With r2SCAN-D4//ωB97X-D3(BJ), we obtain for the gas-phase dissociative electron attachment e⁻ + CoCp(CNMe) → Co(CNMe) + Cp⁻ (CNMe: methyl isocyanide) (remark: not checked against measurements) a thermochemical threshold at 0 K of 2.17 eV. With CCSD(T)//ωB97X-D3(BJ), we obtain for the gas-phase electron-impact dissociative ionization e + SiOF(OH) → SiF(OH)⁺ + O + 2e (remark: not checked against measurements) a thermochemical threshold at 0 K of 15.38 eV. With CCSD(T)//ωB97X-D3(BJ), we obtain for the gas-phase dissociative ionization e⁻ + IrO2(OH)2 → IrO2(OH)⁺ + OH + 2 e⁻ (remark: not checked against measurements; some of this molecule's thresholds have a large triples correction) a thermochemical threshold at 0 K of 11.81 eV. With ωB97M-V//ωB97X-D3(BJ), we obtain for the gas-phase dissociative electron attachment e⁻ + InCl2(OPh) → InCl2 + OPh⁻ (remark: not checked against measurements) a thermochemical threshold at 0 K of 0.02 eV. With ωB97M-V//ωB97X-D3(BJ), we obtain for the gas-phase dissociative electron attachment e⁻ + iPrOH → CH3CH(CH2)OH⁻ + H (parent molecule: isopropanol) (remark: not checked against measurements) a thermochemical threshold at 0 K of 3.69 eV. Calculations on the gas-phase dissociative electron attachment e⁻ + TaCl4(SMe) → TaCl3(SMe)⁻ + Cl with r2SCAN-D4//ωB97X-D3(BJ) (remark: not checked against measurements) yield a thermochemical threshold at 0 K of 2.32 eV. Calculations on ion-pair production in the gas phase (e + SiH2ClBr → SiHClBr⁺ + H⁻ + e) with r2SCAN-D4//ωB97X-D3(BJ) (remark: not checked against measurements) yield a thermochemical threshold at 0 K of 10.79 eV. Calculations on the gas-phase ion-pair formation e⁻ + WF5(OiPr) → WF5⁻ + OiPr⁺ (rearranged) + e⁻ with ωB97M-V//ωB97X-D3(BJ) (remark: not checked against measurements) yield a thermochemical threshold at 0 K of 7.08 eV. Calculations on the WF2Cl2⁻ + F dissociation channel of electron attachment to an isolated WF3Cl2 molecule with PBE0-D3(BJ)//ωB97X-D3(BJ) (remark: not checked against measurements) yield a thermochemical threshold at 0 K of 2.38 eV. Calculations on the gas-phase dissociative ionization e⁻ + AsH(NHMe)2 → As(NHMe)2 + H⁺ + 2 e⁻ with PBE0-D3(BJ)//ωB97X-D3(BJ) (remark: not checked against measurements) yield a thermochemical threshold at 0 K of 16.46 eV. With CCSD(T)//ωB97X-D3(BJ), we obtain for the gas-phase ion-pair formation e⁻ + NHEt → C2H5⁺ + NH⁻ + e⁻ (parent molecule: ethylaminyl radical) (remark: not checked against measurements) a thermochemical threshold at 0 K of 11.08 eV. With PBE0-D3(BJ)//ωB97X-D3(BJ), we obtain for the polar dissociation of an isolated Ir(CO)(NO) molecule to Ir(CO)⁺ and NO⁻ by electron impact (remark: not checked against measurements) a thermochemical threshold at 0 K of 10.95 eV. Calculations on the gas-phase dissociative ionization e⁻ + FeCpH(CO) → FeH(CO) + Cp⁺ + 2 e⁻ with B2GP-PLYP-D3(BJ)//ωB97X-D3(BJ) (remark: not checked against measurements; spin-contaminated) yield a thermochemical threshold at 0 K of 11.29 eV. With CCSD(T)//ωB97X-D3(BJ), we obtain for the gas-phase dissociative electron attachment e⁻ + SeHMe → SeH⁻ + CH3 (remark: not checked against measurements) a thermochemical threshold at 0 K of 0.50 eV. Calculations on ion-pair production in the gas phase (e + RuI2(CO)3 → RuI(CO)3⁺ + I⁻ + e) with r2SCAN-D4//ωB97X-D3(BJ) (remark: not checked against measurements) yield a thermochemical threshold at 0 K of 6.80 eV. Calculations on the gas-phase dissociative ionization e⁻ + Ru(EtCp)Et → Ru(EtCp)⁺ + C2H5 + 2 e⁻ with PBE0-D3(BJ)//ωB97X-D3(BJ) (remark: not checked against measurements) yield a thermochemical threshold at 0 K of 8.59 eV.